Computed values

gas-phase dissociation Ir(iPr-amd)(CO)⁺ → Ir(CO) + iPr-amd⁺ (rearranged), iPr-amd: N,N'-diisopropylacetamidinato | ωB97M-V//ωB97X-D3(BJ) (remark: not checked against measurements) | E_diss at 0 K 2.55 eV
Ca3Rh8B6 (Fmmm), r2SCAN structure, axes a < b < c | PBEsol | average Fermi velocity 4.64 ×10⁵ m/s